tetragonal (P42/nmc) ZrO2 with Bi on 18.8% of the cation sites and compensating vacancies on 4.69% of the O sites, stress-free, one quasi-random Zr26Bi6O61 cell
functional: r2SCAN+rVV10
remark: the cell is held, and may deform if free
average Z*_Born(Bi): 4.61 e
average Z*_Born(Zr): 5.50 e
average Z*_Born(O): -2.80 e